Simulation summary

Formula, Space group, Theory, Result
Ga5ZrSc4, "P4/mmm, no. 123", r²SCAN, density of states at the Fermi energy 0.59 per eV per atom
In7Mg12Sr2, "P-3, no. 147", r²SCAN, Sr 4d projected DOS at the Fermi level (states/eV per Sr atom) 0.50; In 5s projected DOS at the Fermi level (states/eV per In atom) 0.043; In 5p projected DOS at the Fermi level (states/eV per In atom) 1.00